Simulation summary

[DD-RSH-CAM] Si2CN4 (space group Aea2), Fe on Si's site: Fe–N nearest-neighbour bond length for charge -1 = 1.88 angstrom, displacement of Fe from the lattice site in charge state -1 = 0.14 angstrom, Fe–N nearest-neighbour bond length for charge -2 = 1.98 angstrom, displacement of Fe from the lattice site in charge state -2 = 0.27 angstrom
[DD-RSH-CAM] Al7BN8 (space group Cm, #8), substitutional Fe impurity at the Al site (Fe_Al), atomically ordered alloy, substitution at the 4b Wyckoff site, 4 neighbouring N atoms, average site–N distance 1.90 Å: Fe–N nearest-neighbour bond length for charge -1 = 2.01 angstrom, displacement of Fe from the lattice site in charge state -1 = 0.05 angstrom, Fe–N nearest-neighbour bond length for charge -2 = 2.03 angstrom, displacement of Fe from the lattice site in charge state -2 = 0.30 angstrom